## InGa6P7 (R3m)
DFT (LDA) results
theoretical bandgap energy: 1.07 eV